At the r2SCAN level, Al substituting for Cu (site 1 of 2) in kesterite Cu2ZnSnSe4 (I-4) (1 in 8) shows a lattice constant a of 5.749 Å, a lattice constant c of 11.45 Å, a mean distance from the doped site to its 4 nearest neighbours of 2.428 Å and a change in volume per atom of 2.331 %.

At the WC level, monoclinic Ba2Ca2MnCoN4 (Cm) (remark: doubtful: it includes the strain energy of another functional's geometry) shows a formation energy of -0.88 eV per atom.

At the r2SCAN level, neutral antisite tantalum on the nickel sublattice in tetragonal Ta2Pd9Ni (P4/mmm) (48-atom simulation cell) shows a mean outward shift of the defect site's first shell of neighbours of -0.015 Å and a largest shift of a host atom of 0.050 Å.

According to HISS, the (010) surface of monoclinic Ga2SSeTe (Cm) (3.9 Å thick layer) has a calculated smallest direct gap of 3.284 eV.

At the PBEsol level, the (010) surface of orthorhombic Ca6AuZn5 (Cmmm) (15.3 Å thick layer) shows a density of states within about 0.2 eV of the Fermi level of 0.764 states/eV per atom.

At the HSEsol level, the (101) surface of tetragonal RhAu4 (I4/m) (10.2 Å thick layer) shows a work function of 5.39 eV.

At the MACE-MPA-0 (machine-learned potential) level, SrCaS2 (I41/amd) shows a formation energy of -2.14 eV per atom.

According to PBEsol, the (110) surface of orthorhombic MgCd2Te3 (Cmc2_1) (4.5 Å thick layer) has an electron affinity of 3.24 eV.